DFT results

crystal; theory; remark; Schottky barrier Φn [eV]; Schottky barrier Φp [eV]
Pt2Si on AlSb(110); r2SCAN with HSE06 band edges; "this method failed a lab check: a barrier's change between two contacts on one III–V crystal; this method failed a lab check: a barrier's change between two nitrides or other such compounds on Si or Ge"; 1.01; 0.561